First-principles data

Crystal & Symmetry & Case & Theory & Remark & Result \\
\hline
β-K2SO4-type rubidium tetrabromozincate(010) surface & - & Br-terminated, with Rb$_{2}$ZnBr$_{2}$ beneath & r2SCAN+rVV10 & - & computed surface bandgap E$_{g}$ 4.30 eV \\
YTiSi & P4/nmm & (001) surface, ending in Y over Si & DFT (r2SCAN) & - & vacuum work function 2.79 eV \\
wurtzite GaN & P63mc & In on Ga's site next to Mg on Ga's site & hybrid DFT (HSE06) & a level of In_Ga–Mg_Ga(0) may be missing & acceptor level (-/0) above E$_{v}$ 0.12 eV; acceptor level (-/0) below E$_{c}$ 3.08 eV \\
ScTi2N3 & Immm & (001) surface, ending in half a plane of ScN over TiN & DFT (r2SCAN) & - & vacuum work function 1.92 eV \\
Zn4O(AsO4)2 & P21/c & interstitial H & DD-RSH-CAM & further charges may be stable & transition level (-/+) above E$_{v}$ 5.61 eV; transition level (-/+) below E$_{c}$ 0.11 eV \\
intermetallic Ca$_{4}$Pt$_{3}$Au(001) surface & P4/mmm & terminated by a half layer of PtAu, with 2 Ca beneath & DFT (r2SCAN) & - & vacuum work function 4.00 eV \\
CuGaTeSe & Cc & F dopant on a Se site, in the growth that favours it most & r2SCAN+rVV10 with HSE06 band edges & - & formation energy with the Fermi level at midgap 1.92 eV \\
strontium lanthanum chromium oxide SrLaCrO$_{4}$ & I4mm & (100)-oriented surface, SrLaCrO$_{4}$-terminated, with SrLaCrO$_{4}$ beneath, from the bulk band edges & hybrid DFT (HSE06) & - & electron affinity χ 0.58 eV \\